vdW-DF-cx gives MgZnSSe in R3m an orientationally averaged effective hole mass (harmonic average) of 0.346 mₑ.

EAM (force field) predicts that Fe₂Pt₃Ni in P2/m (+1.5% shear, axes [001] and [010]) has an E_strained − E_unstrained of 0.498 meV/atom and a shear stress of 0.835 GPa.

GW (G0W0 from LDA) predicts that BaAlSiH in P3m1 (biaxially strained by -2.4% in the (0001) plane, cell otherwise fixed) (remark: doubtful: the step to a band edge, which was taken from another method's bands, may not hold here) has a theoretical band-gap energy of 1.1 eV.

r2SCAN predicts that W₂Al₅N₇ in P6̄m2 has a theoretical density of 7.695 g/cm³, an average nearest-neighbour interatomic distance of 2.086 Å, an a of 2.821 Å, a c of 18.81 Å and a mean distance between the aluminum site and the 6 closest atoms of 2.094 Å.

PBEsol gives Ta₂O₅ in C2/m (uniaxially strained by -1.6% along [010]) an E_strained − E_unstrained of 0.724 meV/atom and a uniaxial stress σ (positive in tension) of -1.040 GPa.

PET-OMAD-S (machine-learned potential) predicts that AsGa₂AlSb₄ in P4̄m2 has a second-order elastic constant C11 of 65.67 GPa, a second-order elastic constant C12 of 35.57 GPa, a second-order elastic constant C13 of 40.88 GPa, a second-order elastic constant C33 of 49.84 GPa and a second-order elastic constant C44 of -135.3 GPa.

PBE predicts that a sheet of BN has an orientationally averaged effective hole mass (harmonic average) of 0.646 mₑ.

HSE06@PBE predicts that InGaAl₂N₄ in Pm (uniaxially strained by -0.75% along [100]) has a theoretical lowest direct band-gap energy E_dir of 2.922 eV.